{"compound": "infinite-layer SrFeO2", "method": "r2SCAN+U", "modulus of elasticity in shear [GPa]": 68, "E [GPa]": 170}
{"compound": "arsenopyrite-type RuAsS", "method": "r2SCAN+rVV10", "modulus of elasticity in shear [GPa]": 117, "E [GPa]": 285}
{"compound": "silinaite (NaLiSi2O5·2H2O)", "method": "r²SCAN", "modulus of elasticity in shear [GPa]": 39, "E [GPa]": 95}
{"compound": "orthorhombic Ge1 Mn8", "space_group": "Fmmm", "method": "r2SCAN+rVV10", "modulus of elasticity in shear [GPa]": 42, "E [GPa]": 106}
{"compound": "inverse spinel MgIn2O4", "space_group": "Imma", "method": "r²SCAN", "modulus of elasticity in shear [GPa]": 59, "E [GPa]": 156}
{"compound": "monoclinic Ba2 Ca1 Co1 F14 V2", "space_group": "C2/c", "method": "r2SCAN+U", "modulus of elasticity in shear [GPa]": 30, "E [GPa]": 79}
{"compound": "NbRh2", "space_group": "Cmmm", "method": "r²SCAN", "modulus of elasticity in shear [GPa]": 107, "E [GPa]": 283}
{"compound": "orthorhombic As1 La1 N1 Ni2", "space_group": "Cmcm", "method": "r²SCAN", "modulus of elasticity in shear [GPa]": 78, "E [GPa]": 200}
{"compound": "tetragonal Ca1 Rh2 Si2", "space_group": "I4/mmm", "method": "r²SCAN", "modulus of elasticity in shear [GPa]": 84, "E [GPa]": 207}
{"compound": "NiAs-type TiSb", "space_group": "P63/mmc", "method": "r²SCAN", "modulus of elasticity in shear [GPa]": 47, "E [GPa]": 120}
{"compound": "Ti3VS6", "space_group": "R-3", "method": "r²SCAN", "modulus of elasticity in shear [GPa]": 56, "E [GPa]": 133}
{"compound": "orthorhombic Ge1 Pt1 Sc2", "space_group": "Amm2", "method": "r²SCAN", "modulus of elasticity in shear [GPa]": 54, "E [GPa]": 141}
{"compound": "rhombohedral ordered Zr0.5Ti0.5N", "space_group": "R-3m", "method": "r²SCAN", "modulus of elasticity in shear [GPa]": 168, "E [GPa]": 418}
{"compound": "tetragonal Al1 Hf2", "space_group": "I4/mcm", "method": "r²SCAN", "modulus of elasticity in shear [GPa]": 61, "E [GPa]": 156}
{"compound": "rhombohedral C2 Lu1 Nb1", "space_group": "R-3m", "method": "r²SCAN", "modulus of elasticity in shear [GPa]": 171, "E [GPa]": 408}
{"compound": "α2-Ti3Ga", "method": "GGA-PBEsol", "modulus of elasticity in shear [GPa]": 59, "E [GPa]": 152}
{"compound": "CuIn5S8", "space_group": "C2", "method": "r2SCAN+rVV10", "modulus of elasticity in shear [GPa]": 19, "E [GPa]": 48}
{"compound": "triclinic Br2 Pd1 Te1", "space_group": "P-1", "method": "r2SCAN+rVV10", "modulus of elasticity in shear [GPa]": 12, "E [GPa]": 31}
{"compound": "tetragonal Al16 Pt3 Sc4", "space_group": "P4/mmm", "method": "r²SCAN", "modulus of elasticity in shear [GPa]": 58, "E [GPa]": 149}
{"compound": "tetragonal Co1 Sc2 Zn1", "space_group": "P4/mmm", "method": "r²SCAN", "modulus of elasticity in shear [GPa]": 53, "E [GPa]": 132}
{"compound": "monoclinic Cd2 Fe1 O6 Sb1", "space_group": "P2_1/c", "method": "r²SCAN", "modulus of elasticity in shear [GPa]": 81, "E [GPa]": 213}
{"compound": "Li2CaBr4", "space_group": "Cmmm", "method": "r²SCAN", "modulus of elasticity in shear [GPa]": 12, "E [GPa]": 29}
{"compound": "C49 HfSi2", "space_group": "Cmcm", "method": "GGA-PBEsol", "modulus of elasticity in shear [GPa]": 102, "E [GPa]": 246}
{"compound": "Mg6GaGe2", "space_group": "Immm", "method": "r2SCAN+rVV10", "modulus of elasticity in shear [GPa]": 40, "E [GPa]": 95}
{"compound": "tetragonal Al1 Cu1 Hg2 Te4", "space_group": "I-4", "method": "r2SCAN+rVV10", "modulus of elasticity in shear [GPa]": 19, "E [GPa]": 51}
{"compound": "WMo3", "space_group": "Fm-3m", "method": "r²SCAN", "modulus of elasticity in shear [GPa]": 136, "E [GPa]": 352}
{"compound": "hexagonal Ag1 Cd3", "space_group": "P-6m2", "method": "r²SCAN", "modulus of elasticity in shear [GPa]": 26, "E [GPa]": 69}
{"compound": "orthorhombic Au2 Ba1 Se4 Si1", "space_group": "C222_1", "method": "r2SCAN+rVV10", "modulus of elasticity in shear [GPa]": 13, "E [GPa]": 35}
{"compound": "orthorhombic In3 P1 Te3", "space_group": "Pmn2_1", "method": "r²SCAN", "modulus of elasticity in shear [GPa]": 17, "E [GPa]": 43}
{"compound": "orthorhombic Ge1 Hf3 N1", "space_group": "Cmcm", "method": "r2SCAN+rVV10", "modulus of elasticity in shear [GPa]": 105, "E [GPa]": 265}
{"compound": "monoclinic Al7 Co2 Fe2", "space_group": "C2/m", "method": "r²SCAN", "modulus of elasticity in shear [GPa]": 90, "E [GPa]": 222}
{"compound": "tetragonal Ga1 Sb2 Te1", "space_group": "P4/mmm", "method": "r2SCAN+rVV10", "modulus of elasticity in shear [GPa]": 22, "E [GPa]": 60}